Computed values

Cr3Ge in Fm-3m, +1% biaxial strain in the (111) plane
functional: r2SCAN meta-GGA
volume: 13.4 Å³/atom